When monoclinic CdTa<sub>2</sub>O<sub>6</sub> (C2/m, No. 12) is calculated with r²SCAN, the computed band gap is 4.4 eV. When trigonal BaZnO<sub>2</sub> (P3<sub>1</sub>21, No. 152) is calculated with PBEsol0, the computed band gap is 4.7 eV. When trigonal SrLaAg<sub>2</sub>Si<sub>2</sub> (P-3m1, No. 164) is calculated with LDA, the computed band gap is 0.0 eV. When rhombohedral RbTlSe (R3m, No. 160) is calculated with HSE12s+SOC, the computed band gap is 1.7 eV. We ran HSE06 on tetragonal HfZrMoNi (P4mm, No. 99) and found that its computed band gap is 0.0 eV. When trigonal Sc<sub>2</sub>InGaN<sub>4</sub> (P3m1, No. 156) (+0.8% [0001] uniaxial strain) is calculated with HSE06, the computed band gap is 2.4 eV. We ran r2SCAN-L on tetragonal ZrCuAg<sub>2</sub> (I-4m2, No. 119) and found that its computed band gap is 0.0 eV. We ran TASK on orthorhombic Y<sub>2</sub>ScInN<sub>4</sub> (Cmmm, No. 65) (-1% [010] uniaxial strain) and found that its computed band gap is 1.8 eV. We ran B3LYP on Mg2BN2Br (C2/c) (at 8 GPa) and found that its computed band gap is 5.4 eV. When rhombohedral B<sub>5</sub>PAsSb<sub>3</sub> (R3m, No. 160) ((10-10) biaxial strain, ε = -1.5%) is calculated with B3LYP, the computed band gap is 1.6 eV. We ran DD-PBE0 on tetragonal ordered Ga<sub>0.2</sub>Al<sub>0.8</sub>P (I-4, No. 82) ((110) biaxial strain, ε = +0.5%) and found that its computed band gap is 2.3 eV. We ran r²SCAN on trigonal SrNiSeO<sub>6</sub> (P312, No. 149) and found that its computed band gap is 1.6 eV. When monoclinic Sr<sub>2</sub>HfPtO<sub>6</sub> (C2/m, No. 12) ((001) biaxial strain, ε = +1.5%) is calculated with HSE06, the computed band gap is 3.4 eV. When half-Heusler DyPtSb is calculated with HSE06, the computed band gap is 0.0 eV. We ran rVV10+SOC on Ba2NiLi (R3m) and found that its computed band gap is 0.0 eV. When cubic Ir<sub>2</sub>ZnAl (Fm-3m, No. 225) is calculated with HSEsol, the computed band gap is 0.0 eV. We ran DSH+SOC on monoclinic SrMg<sub>4</sub>O<sub>5</sub> (C2/m, No. 12) and found that its computed band gap is 6.8 eV. We ran N12 on monoclinic Cs<sub>2</sub>KRbPt<sub>2</sub>C<sub>4</sub> (Cm, No. 8) and found that its computed band gap is 1.3 eV. We ran HSEsol on hexagonal La<sub>2</sub>Ni<sub>2</sub>GaAs (P-6m2, No. 187) and found that its computed band gap is 0.0 eV. When cubic perovskite CsHgF<sub>3</sub> ((111) biaxial strain, ε = -2.4%) is calculated with GW (G₀W₀@PBE), the computed band gap is 2.4 eV. We ran PBEsol+SOC on monoclinic LuFCl<sub>2</sub> (C2/c, No. 15) and found that its computed band gap is 4.8 eV. When tetragonal AgAlTe<sub>2</sub> (I-42d, No. 122) ((110) biaxial strain, ε = +1.6%) is calculated with r²SCAN, the computed band gap is 1.6 eV. In the lab, unstrained AgAlTe2 (chalcopyrite, I-42d) shows a band gap of 2.2 eV. When monoclinic CsInS<sub>2</sub> (C2/c, No. 15) is calculated with r²SCAN, the computed band gap is 3.0 eV. When Cs2YLuS4 (P-3m1) (on the lattice of Cs2LaLuS4) is calculated with HSE06, the computed band gap is 3.3 eV. We ran rev-vdW-DF2 on LaTaO4 (Cmc21) (+3% biaxial strain in the (100) plane) and found that its computed band gap is 3.5 eV. We ran rev-vdW-DF2 on trigonal HfSnS<sub>4</sub> (P3m1, No. 156) ((0001) biaxial strain, ε = +1.5%) and found that its computed band gap is 1.0 eV. When monoclinic Sn<sub>2</sub>PtS<sub>3</sub>Se<sub>3</sub> (Cm, No. 8) is calculated with r²SCAN, the computed band gap is 1.2 eV. We ran M06-SX on MnAl (Pm-3m) and found that its computed band gap is 0.0 eV. We ran DD-r2SCANH on AlBN2 (P3m1) and found that its computed band gap is 6.4 eV. When orthorhombic TaNbTiN<sub>3</sub> (Amm2, No. 38) (at the lattice parameters of TaNbVN<sub>3</sub>) is calculated with vdW-DF-cx, the computed band gap is 0.0 eV. We ran HSE06 on rhombohedral LiCaRuGa<sub>3</sub> (R3m, No. 160) ((0001) biaxial strain, ε = -1.5%) and found that its computed band gap is 0.0 eV. We ran r2SCAN+D3(BJ) on monoclinic ordered GeS<sub>0.5</sub>Te<sub>1.5</sub> (Cm, No. 8) and found that its computed band gap is 0.2 eV.